Calculated properties

According to r2SCAN+rVV10, tetragonal ordered Mg0.2Cd0.8Te (space group I-4m2, tetragonal) has an n-type DOS effective mass of 0.12 m0, an effective density of states in the conduction band at 300 K of 1e+18 cm^-3, a splitting between the lowest and second-lowest conduction bands of 1.26 eV, an effective mass (holes) of 0.69 m0, a DOS effective mass m*_DOS (holes) of 1.6 m0 and a VB effective density of states at 300 K of 5.1e+19 cm^-3. According to r2SCAN meta-GGA, orthorhombic Gd2(CN2)NBr (space group Cmmm, orthorhombic) has an n-type DOS effective mass of 0.87 m0, an effective density of states in the conduction band at 300 K of 2e+19 cm^-3, a gap to the next-higher conduction band in the same spin channel of 0.41 eV, an effective mass (holes) of 1.5 m0, a DOS effective mass m*_DOS (holes) of 1.9 m0 and a VB effective density of states at 300 K of 6.4e+19 cm^-3. At the r2SCAN meta-GGA level, orthorhombic Sr3P3O10Cl (space group Pnma, orthorhombic) shows an n-type DOS effective mass of 0.48 m0, an effective density of states in the conduction band at 300 K of 8.3e+18 cm^-3, a splitting between the lowest and second-lowest conduction bands of 1.07 eV, an effective mass (holes) of 8.3 m0, a DOS effective mass m*_DOS (holes) of 6.5 m0 and a VB effective density of states at 300 K of 4.2e+20 cm^-3. At the r2SCAN+U+rVV10 level, cubic cesium hexachloromolybdate(IV) (space group Fm-3m, cubic) shows an n-type DOS effective mass of 3.7 m0, an effective density of states in the conduction band at 300 K of 1.8e+20 cm^-3, a gap to the next-higher conduction band in the same spin channel of 2.38 eV, an energy separation to the opposite-spin conduction band minimum of 1.17 eV, an effective mass (holes) of 3.4 m0 and a DOS effective mass m*_DOS (holes) of 3.9 m0. At the r2SCAN meta-GGA level, orthorhombic ZnAlON (space group Pmc21, orthorhombic) shows an n-type DOS effective mass of 0.28 m0, an effective density of states in the conduction band at 300 K of 3.7e+18 cm^-3, a splitting between the lowest and second-lowest conduction bands of 2.72 eV, an effective mass (holes) of 1.1 m0, a DOS effective mass m*_DOS (holes) of 1.3 m0 and a VB effective density of states at 300 K of 3.6e+19 cm^-3. According to r2SCAN meta-GGA, monoclinic NaMoO2(PO4) (space group P21/c, monoclinic) has an n-type DOS effective mass of 13 m0, an effective density of states in the conduction band at 300 K of 1.1e+21 cm^-3, a splitting between the lowest and second-lowest conduction bands of 0.00 eV, an effective mass (holes) of 10 m0, a DOS effective mass m*_DOS (holes) of 7.1 m0 and a VB effective density of states at 300 K of 4.7e+20 cm^-3. At the r2SCAN meta-GGA level, monoclinic Cs2H2As2O7 (space group C2/c, monoclinic) shows an n-type DOS effective mass of 0.54 m0, an effective density of states in the conduction band at 300 K of 9.9e+18 cm^-3, a splitting between the lowest and second-lowest conduction bands of 0.69 eV, an effective mass (holes) of 8.7 m0, a DOS effective mass m*_DOS (holes) of 7.7 m0 and a VB effective density of states at 300 K of 5.3e+20 cm^-3. According to r2SCAN meta-GGA, tetragonal lead selenate (space group I41/a, tetragonal) has an n-type DOS effective mass of 1.5 m0, an effective density of states in the conduction band at 300 K of 4.4e+19 cm^-3, a splitting between the lowest and second-lowest conduction bands of 1.14 eV, an effective mass (holes) of 1.5 m0, a DOS effective mass m*_DOS (holes) of 3.9 m0 and a VB effective density of states at 300 K of 1.9e+20 cm^-3. At the r2SCAN meta-GGA level, InBF4 (space group Pnma) shows an n-type DOS effective mass of 1.3 m0, an effective density of states in the conduction band at 300 K of 3.6e+19 cm^-3, a splitting between the lowest and second-lowest conduction bands of 0.00 eV, an effective mass (holes) of 8.2 m0, a DOS effective mass m*_DOS (holes) of 14 m0 and a VB effective density of states at 300 K of 1.3e+21 cm^-3. According to r2SCAN+rVV10, Ni-MOF-74 (C8H2Ni2O6) has an n-type DOS effective mass of 16 m0, an effective density of states in the conduction band at 300 K of 1.6e+21 cm^-3, a gap to the next-higher conduction band in the same spin channel of 0.00 eV, an effective mass (holes) of 39 m0, a DOS effective mass m*_DOS (holes) of 11 m0 and a VB effective density of states at 300 K of 8.7e+20 cm^-3. According to r2SCAN+rVV10, monoclinic C40H26K2O8 (space group C2/c, monoclinic) has an n-type DOS effective mass of 11 m0, an effective density of states in the conduction band at 300 K of 8.8e+20 cm^-3, a splitting between the lowest and second-lowest conduction bands of 0.00 eV, an effective mass (holes) of 26 m0, a DOS effective mass m*_DOS (holes) of 15 m0 and a VB effective density of states at 300 K of 1.4e+21 cm^-3. According to r2SCAN meta-GGA, triclinic K2SiO2S (space group P-1, triclinic) has an n-type DOS effective mass of 0.43 m0, an effective density of states in the conduction band at 300 K of 7.2e+18 cm^-3, a splitting between the lowest and second-lowest conduction bands of 1.47 eV, an effective mass (holes) of 5.4 m0, a DOS effective mass m*_DOS (holes) of 6.0 m0 and a VB effective density of states at 300 K of 3.7e+20 cm^-3. At the r2SCAN+rVV10 level, tetragonal RbMg4Bi2As (space group P4/mmm, tetragonal) shows an n-type DOS effective mass of 0.23 m0, an effective density of states in the conduction band at 300 K of 2.8e+18 cm^-3, a splitting between the lowest and second-lowest conduction bands of 0.37 eV, an effective mass (holes) of 0.41 m0, a DOS effective mass m*_DOS (holes) of 1.3 m0 and a VB effective density of states at 300 K of 3.7e+19 cm^-3. According to r2SCAN+U, monoclinic MgMn3O(PO4)3 (space group P21/m, monoclinic) has an n-type DOS effective mass of 5.1 m0, an effective density of states in the conduction band at 300 K of 2.8e+20 cm^-3, a gap to the next-higher conduction band in the same spin channel of 0.01 eV, an effective mass (holes) of 24 m0, a DOS effective mass m*_DOS (holes) of 9.5 m0 and a VB effective density of states at 300 K of 7.3e+20 cm^-3. At the r2SCAN+U level, 15R-BaMnO3 (space group R-3m) shows an n-type DOS effective mass of 8.3 m0, an effective density of states in the conduction band at 300 K of 6e+20 cm^-3, a gap to the next-higher conduction band in the same spin channel of 0.00 eV, an effective mass (holes) of 4.7 m0, a DOS effective mass m*_DOS (holes) of 3.4 m0 and a VB effective density of states at 300 K of 1.6e+20 cm^-3. According to r2SCAN meta-GGA, monoclinic Cs2Sr2PuO6 (space group C2/m, monoclinic) has an n-type DOS effective mass of 6.4 m0, an effective density of states in the conduction band at 300 K of 4.1e+20 cm^-3, a gap to the next-higher conduction band in the same spin channel of 0.00 eV, an energy separation to the opposite-spin conduction band minimum of 0.66 eV, an effective mass (holes) of 26 m0 and a DOS effective mass m*_DOS (holes) of 11 m0. At the r2SCAN meta-GGA level, hexagonal Ca6CoN5 (space group P63/mcm, hexagonal) shows an n-type DOS effective mass of 17 m0, an effective density of states in the conduction band at 300 K of 1.7e+21 cm^-3, a gap to the next-higher conduction band in the same spin channel of 0.00 eV, an effective mass (holes) of 3.8 m0, a DOS effective mass m*_DOS (holes) of 5.5 m0 and a VB effective density of states at 300 K of 3.2e+20 cm^-3. At the r2SCAN meta-GGA level, triclinic strontium pyroborate (space group P-1, triclinic) shows an n-type DOS effective mass of 0.56 m0, an effective density of states in the conduction band at 300 K of 1.1e+19 cm^-3, a splitting between the lowest and second-lowest conduction bands of 1.16 eV, an effective mass (holes) of 7.2 m0, a DOS effective mass m*_DOS (holes) of 6.5 m0 and a VB effective density of states at 300 K of 4.2e+20 cm^-3. At the r2SCAN+rVV10 level, monoclinic C5H14AsNO4 (space group P21, monoclinic) shows an n-type DOS effective mass of 1.3 m0, an effective density of states in the conduction band at 300 K of 3.7e+19 cm^-3, a splitting between the lowest and second-lowest conduction bands of 1.29 eV, an effective mass (holes) of 20 m0, a DOS effective mass m*_DOS (holes) of 12 m0 and a VB effective density of states at 300 K of 1.1e+21 cm^-3. At the r2SCAN+rVV10 level, monoclinic Rb2Ag2PuS4 (space group C2/m, monoclinic) shows an n-type DOS effective mass of 8.4 m0, an effective density of states in the conduction band at 300 K of 6.1e+20 cm^-3, a gap to the next-higher conduction band in the same spin channel of 0.10 eV, an effective mass (holes) of 2.1 m0, a DOS effective mass m*_DOS (holes) of 4.9 m0 and a VB effective density of states at 300 K of 2.7e+20 cm^-3. According to r2SCAN+rVV10, Tl2InGaBr6 (space group R-3) has an n-type DOS effective mass of 0.93 m0, an effective density of states in the conduction band at 300 K of 2.3e+19 cm^-3, a splitting between the lowest and second-lowest conduction bands of 1.84 eV, an effective mass (holes) of 1.1 m0, a DOS effective mass m*_DOS (holes) of 3.4 m0 and a VB effective density of states at 300 K of 1.6e+20 cm^-3. According to r2SCAN meta-GGA, triclinic Gd3BiO7 (space group P-1, triclinic) has an n-type DOS effective mass of 0.80 m0, an effective density of states in the conduction band at 300 K of 1.8e+19 cm^-3, a gap to the next-higher conduction band in the same spin channel of 0.91 eV, an effective mass (holes) of 5.3 m0, a DOS effective mass m*_DOS (holes) of 5.9 m0 and a VB effective density of states at 300 K of 3.6e+20 cm^-3. According to r2SCAN+rVV10, orthorhombic Cs3Pb2I3Br4 (space group Immm, orthorhombic) has an n-type DOS effective mass of 0.84 m0, an effective density of states in the conduction band at 300 K of 1.9e+19 cm^-3, a splitting between the lowest and second-lowest conduction bands of 0.07 eV, an effective mass (holes) of 0.31 m0, a DOS effective mass m*_DOS (holes) of 0.67 m0 and a VB effective density of states at 300 K of 1.4e+19 cm^-3. According to r2SCAN+rVV10, trigonal Eu8(CN)(CN2)3I9 (space group P3m1, trigonal) has an n-type DOS effective mass of 2.0 m0, an effective density of states in the conduction band at 300 K of 6.9e+19 cm^-3, a gap to the next-higher conduction band in the same spin channel of 0.00 eV, an energy separation to the opposite-spin conduction band minimum of 0.32 eV, a DOS effective mass m*_DOS (holes) of 31 m0 and a VB effective density of states at 300 K of 4.2e+21 cm^-3. At the r2SCAN meta-GGA level, rhombohedral Sr6YSc(BO3)6 (space group R-3, rhombohedral) shows an n-type DOS effective mass of 4.3 m0, an effective density of states in the conduction band at 300 K of 2.2e+20 cm^-3, a splitting between the lowest and second-lowest conduction bands of 0.00 eV, an effective mass (holes) of 8.7 m0, a DOS effective mass m*_DOS (holes) of 16 m0 and a VB effective density of states at 300 K of 1.6e+21 cm^-3. According to r2SCAN+rVV10, cubic potassium hexabromohafnate (space group Fm-3m, cubic) has an n-type DOS effective mass of 6.2 m0, an effective density of states in the conduction band at 300 K of 3.9e+20 cm^-3, a splitting between the lowest and second-lowest conduction bands of 0.00 eV, an effective mass (holes) of 1.4 m0, a DOS effective mass m*_DOS (holes) of 5.8 m0 and a VB effective density of states at 300 K of 3.5e+20 cm^-3. At the r2SCAN+U level, rhombohedral BaNi2(AsO4)2 (space group R-3, rhombohedral) shows an n-type DOS effective mass of 0.43 m0, an effective density of states in the conduction band at 300 K of 7.1e+18 cm^-3, a gap to the next-higher conduction band in the same spin channel of 0.46 eV, an effective mass (holes) of 6.3 m0, a DOS effective mass m*_DOS (holes) of 5.5 m0 and a VB effective density of states at 300 K of 3.2e+20 cm^-3. At the r2SCAN+rVV10 level, orthorhombic Sr2MgAsP (space group Cmc21, orthorhombic) shows an n-type DOS effective mass of 0.49 m0, an effective density of states in the conduction band at 300 K of 8.6e+18 cm^-3, a splitting between the lowest and second-lowest conduction bands of 0.79 eV, an effective mass (holes) of 1.1 m0, a DOS effective mass m*_DOS (holes) of 1.2 m0 and a VB effective density of states at 300 K of 3.3e+19 cm^-3. According to r2SCAN meta-GGA, orthorhombic LuInO3 (space group Pnma, orthorhombic) has an n-type DOS effective mass of 0.34 m0, an effective density of states in the conduction band at 300 K of 5e+18 cm^-3, a splitting between the lowest and second-lowest conduction bands of 2.35 eV, an effective mass (holes) of 1.6 m0, a DOS effective mass m*_DOS (holes) of 1.6 m0 and a VB effective density of states at 300 K of 5.2e+19 cm^-3. According to r2SCAN+rVV10, rhombohedral TlTbTe2 (space group R-3m, rhombohedral) has an n-type DOS effective mass of 2.8 m0, an effective density of states in the conduction band at 300 K of 1.2e+20 cm^-3, a splitting between the lowest and second-lowest conduction bands of 0.59 eV, an effective mass (holes) of 0.22 m0, a DOS effective mass m*_DOS (holes) of 0.21 m0 and a VB effective density of states at 300 K of 2.5e+18 cm^-3. According to r2SCAN meta-GGA, rhombohedral BaTa2O3(PO4)2 (space group R-3m, rhombohedral) has an n-type DOS effective mass of 1.2 m0, an effective density of states in the conduction band at 300 K of 3.5e+19 cm^-3, a splitting between the lowest and second-lowest conduction bands of 0.18 eV, an effective mass (holes) of 2.1 m0, a DOS effective mass m*_DOS (holes) of 7.3 m0 and a VB effective density of states at 300 K of 4.9e+20 cm^-3. At the r2SCAN+rVV10 level, monoclinic Cs2ThTe3 (space group C2/m, monoclinic) shows an n-type DOS effective mass of 2.3 m0, an effective density of states in the conduction band at 300 K of 8.5e+19 cm^-3, a splitting between the lowest and second-lowest conduction bands of 0.03 eV, an effective mass (holes) of 2.0 m0, a DOS effective mass m*_DOS (holes) of 2.4 m0 and a VB effective density of states at 300 K of 9.4e+19 cm^-3.